{"formula": "pre-reactive complex in the gas-phase reaction of MoF5 with (CH3)3CNH2 forming Mo((CH3)3CNH)F4 and HF", "case": "doublet", "xc": "ωB97X-D3(BJ)", "distance between the Mo and F atoms whose bond is broken in the reaction [angstrom]": 1.83, "Mayer bond order (MBO) of the Mo–F bond cleaved during the reaction": 0.94, "distance between the H and N atoms whose bond is broken in the reaction [angstrom]": 1.02, "Mayer bond order (MBO) of the H–N bond cleaved during the reaction": 0.95, "Mo–N distance (bond formed in the reaction) [angstrom]": 2.24, "Mayer bond index of the Mo-N bond that the reaction creates": 0.49}